Calculated properties

optB88-vdW//rev-vdW-DF2 run on Al/Sc-terminated Al3Sc(111) with adsorbed Al(C2H5) (remark: the same calculation in rev-vdW-DF2 missed its lab check) finished: formation energy (against Al(s), CH4(g) and H2(g)) = 0.66 eV
optB88-vdW//rev-vdW-DF2 run on Rh(111) slab with adsorbed atomic O (remark: the same calculation in rev-vdW-DF2 missed its lab check) finished: formation energy (against H2O(g) and H2(g)) = 0.16 eV
HSE06 (relaxed in HSE06) run on N_O in low-density a-InGaZnO4 (5.24 g/cm³), on a threefold O site with Zn (1.86, 1.89 Å) and In (2.05 Å) neighbors in the defect-free host, Fermi energy at the conduction band edge, with respect to ½N2 and ½O2 (remark: a learned potential made the glass; not checked against measurements, and a related check on crystals missed; one site in one model) finished: formation energy (charge +1) = 5.74 eV, formation energy (charge 0) = 4.32 eV, formation energy (charge -1) = 3.67 eV
RPBE//rev-vdW-DF2 run on CCC on Si-terminated Mo3Si(110) (remark: the same calculation in rev-vdW-DF2 missed its lab check) finished: formation energy (against CH4(g) and H2(g)) = 6.53 eV
HISS run on near-interface O vacancy in SiO2/Si3N4, a-SiO2 side, 1.4 Å from interface 2, site with 2 Si nearest neighbors, Fermi level at the valence band maximum of a-Si3N4, O2 molecule reference (remark: one site in one model; not checked against measurements) finished: formation energy (charge +2) = 4.45 eV, formation energy (charge +1) = 5.55 eV
DFT (r2SCAN) run on F on O's site in amorphous In-Ga-Zn oxide (In:Ga:Zn = 3:1:1), at an O site originally bonded to Ga at 1.85 Å, Ga at 1.95 Å, In at 2.16 Å, Fermi level at the conduction band minimum, against ½F2 and ½O2 (remark: a learned potential made the glass; not checked against measurements; one site in one model) finished: formation energy (charge +1) = -2.22 eV
DD-PBE0 run on O_i defect in amorphous In-Ga-Zn oxide, cation ratio In:Ga:Zn = 4:2:3, Fermi energy at the conduction band edge, ½O2 reference, site relaxing to an O–O peroxide dimer in the 0 charge state, with Ga at 1.92 Å and Zn at 2.08 Å on one end, two Zn at 1.94 and 1.99 Å on the other (remark: a learned potential made the glass; not checked against measurements, and a related check on crystals missed; a single hole may be bound too weakly; one site in one model) finished: formation energy (charge -1) = 0.30 eV
hybrid DFT (HSE06) run on O_i defect in amorphous In-Ga-Zn oxide, cation ratio In:Ga:Zn = 1:3:6, at a site where it rests at charge 0 as a peroxide ion, with O bonded to Ga at 1.95 Å, Zn at 2.00 Å, Zn at 2.23 Å, and O bonded to In at 2.31 Å, In at 2.36 Å, Fermi level at the conduction band minimum, against ½O2 (remark: a learned potential made the glass; not checked against measurements, and a related check on crystals missed; one site in one model; includes a lasting rearrangement of the glass) finished: formation energy (charge -2) = -1.22 eV
r²SCAN+rVV10//rev-vdW-DF2 run on SiFCH3 adsorbed on Ru/Si-terminated CsCl-type RuSi(110) (remark: the same calculation in rev-vdW-DF2 missed its lab check) finished: formation energy (against CH4(g), SiH4(g), HF(g) and H2(g)) = -2.03 eV
optB88-vdW//rev-vdW-DF2 run on adsorbed CH2C(CH)CH2 on Ru(10-11) (remark: the same calculation in rev-vdW-DF2 missed its lab check) finished: formation energy (against CH4(g) and H2(g)) = 2.68 eV
optB88-vdW//rev-vdW-DF2 run on atomic Ni adsorbed on Al/Ni-terminated NiAl(110) precovered with 7.5 Al(CH3) per nm², slab area 0.94 × 10⁻¹⁴ cm² per cell (remark: the same calculation in rev-vdW-DF2 missed its lab check on clean surfaces) finished: formation energy (against Ni(s)) = -0.45 eV, change in adsorption energy from the clean surface (positive if weaker) = -1.37 eV
hybrid DFT (HSE06) run on fluorine substituting for oxygen in amorphous indium gallium oxide with In:Ga = 3:1, oxygen position formerly bound to gallium (1.95 Å) and indium (2.14, 2.26, 2.45 Å), electron chemical potential at the CBM, atomic references ½F2 and ½O2 (remark: a learned potential made the glass; not checked against measurements; one site in one model) finished: formation energy (charge +1) = -1.13 eV
r²SCAN+rVV10//rev-vdW-DF2 run on NbH3 on Si-terminated NbSi2(10-12) (remark: the same calculation in rev-vdW-DF2 missed its lab check; the surface itself rearranges) finished: formation energy (against Nb(s) and H2(g)) = -0.89 eV
hybrid DFT (HSE06) run on oxygen interstitial (O_i) in amorphous In-Ga oxide with In:Ga = 1:1, site mean, E_F set to the CBM, μ = ½E(O2) (remark: a learned potential made the glass; not checked against measurements, and a related check on crystals missed) finished: formation energy (charge 0) = 1.11 eV, formation energy (charge -2) = -0.74 eV
RPBE//rev-vdW-DF2 run on AlH(N,N′-dimethylacetamidinato) adsorbate on Al/Ir-terminated IrAl(110), Me-amd: N,N'-dimethylacetamidinate (remark: the same calculation in rev-vdW-DF2 missed its lab check; a bond is so stretched that an adsorbate may be little more than its pieces) finished: formation energy (against Al(s), CH4(g), NH3(g) and H2(g)) = 2.27 eV
optB88-vdW//rev-vdW-DF2 run on adsorbed CCHCHC(C)CHC on Ir(111) (remark: the same calculation in rev-vdW-DF2 missed its lab check) finished: formation energy (against CH4(g) and H2(g)) = 7.42 eV
optB88-vdW//rev-vdW-DF2 run on adsorbed CCC on Mo(111) (remark: the same calculation in rev-vdW-DF2 missed its lab check; some starts fell apart, so it may be short-lived) finished: formation energy (against CH4(g) and H2(g)) = 3.87 eV
r²SCAN+rVV10//rev-vdW-DF2 run on Ta(CH3)2 on Si-terminated TaSi2(10-12) (remark: the same calculation in rev-vdW-DF2 missed its lab check) finished: formation energy (against Ta(s), CH4(g) and H2(g)) = 0.86 eV
RPBE//rev-vdW-DF2 run on Ti(C2H5)(CH3)Cl2 on Al-terminated Al3Ti(110) (remark: the same calculation in rev-vdW-DF2 missed its lab check) finished: formation energy (against Ti(s), CH4(g), HCl(g) and H2(g)) = -0.66 eV
RPBE//rev-vdW-DF2 run on CHCC on Al-terminated RuAl(100) (remark: the same calculation in rev-vdW-DF2 missed its lab check) finished: formation energy (against CH4(g) and H2(g)) = 5.46 eV
DFT (r2SCAN) run on substitutional F at the O site in amorphous In2O3, for E_F at the conduction band minimum and ½F2 and ½O2 reservoirs, at the oxygen site formerly bound to indium at 2.04, 2.05 and 2.10 Å (remark: a learned potential made the glass; not checked against measurements; one site in one model; may include the glass's own relaxation) finished: formation energy (charge +1) = -1.49 eV
r²SCAN+rVV10//rev-vdW-DF2 run on atomic H adsorbed on Al-terminated θ-CuAl2(001) precovered with 10.9 N per nm², slab area 1.46 × 10⁻¹⁴ cm² per cell (remark: the same calculation in rev-vdW-DF2 missed its lab check on clean surfaces; the surface itself rearranges; may include a further rebuilding of the surface) finished: formation energy (against H2(g)) = 0.10 eV, change in adsorption energy from the clean surface (positive if weaker) = 0.18 eV
RPBE//rev-vdW-DF2 run on SiFI adsorbate on a Si/Ti-terminated (131) slab of C54-type TiSi2 (bulk axes a < b < c) (remark: the same calculation in rev-vdW-DF2 missed its lab check; some starts fell apart, so it may be short-lived) finished: formation energy (against HF(g), SiH4(g), HI(g) and H2(g)) = -2.84 eV
hybrid DFT (HSE06) run on interstitially incorporated O2 molecule in amorphous gallium-zinc oxide (Ga:Zn molar ratio of 2:1), at a void-edge site hosting molecular O2 (S = 1) at q = 0, neither O coordinated to a metal, E_F = E_C, O2 gas reference (remark: a learned potential made the glass; not checked against measurements, and a related check on crystals missed; without dispersion; one site in one model) finished: formation energy (charge 0) = 0.40 eV, formation energy (charge -1) = -0.12 eV, formation energy (charge -2) = -0.82 eV
optB88-vdW//rev-vdW-DF2 run on C2 adsorbed on the Si-terminated (112) surface of tetragonal MoSi2 (remark: the same calculation in rev-vdW-DF2 missed its lab check) finished: formation energy (against CH4(g) and H2(g)) = 4.00 eV
RPBE//rev-vdW-DF2 run on RhCl/RhSi(011) (MnP-type, Si-terminated, axes b < a < c) (remark: the same calculation in rev-vdW-DF2 missed its lab check; some starts fell apart, so it may be short-lived) finished: formation energy (against Rh(s), HCl(g) and H2(g)) = -0.44 eV
rev-vdW-DF2 run on Al/Rh-terminated RhAl(110) with adsorbed CH3C(CH)CH (remark: this method missed its lab check) finished: formation energy (against CH4(g) and H2(g)) = 4.14 eV
HISS run on fluorine substituting for oxygen in amorphous indium gallium oxide with In:Ga = 1:2, on a threefold O site with Ga (1.94, 1.97 Å) and In (2.19 Å) neighbors in the defect-free host, Fermi energy at the conduction band edge, with respect to ½F2 and ½O2 (remark: a learned potential made the glass; not checked against measurements; one site in one model) finished: formation energy (charge +1) = -0.95 eV
RPBE//rev-vdW-DF2 run on c-CH(SiCl2)CHCHCHCH on NiSi(111) with mixed Ni/Si termination (remark: the same calculation in rev-vdW-DF2 missed its lab check) finished: formation energy (against HCl(g), SiH4(g), CH4(g) and H2(g)) = 4.56 eV
DFT (r2SCAN) run on fluorine substituting for oxygen in amorphous indium gallium zinc oxide (In:Ga:Zn = 2:3:1), O site, d(O–Ga) = 1.86, 2.06 Å and d(O–In) = 2.20, 2.23 Å in the defect-free cell, E_F = E_CBM, chemical potentials from ½F2 and ½O2 (remark: a learned potential made the glass; not checked against measurements; one site in one model; in a larger cell the conduction band may take its electrons; includes a lasting rearrangement of the glass) finished: formation energy (charge -1) = 1.33 eV
RPBE//rev-vdW-DF2 run on SiCl2CH3* on Si-terminated PtSi(011) (setting with b < a < c) (remark: the same calculation in rev-vdW-DF2 missed its lab check) finished: formation energy (against CH4(g), SiH4(g), HCl(g) and H2(g)) = -1.68 eV
HISS run on interstitial H near the interface of SiO2 on 4H-SiC(1-100), 1.8 Å into the amorphous SiO2 from interface 1, bonded to 1 O at charge +1, bonded to 1 O at charge -1, Fermi level at the VBM of 4H-SiC, against H2 molecules (remark: one site in one model; not checked against measurements) finished: formation energy (charge +1) = -1.30 eV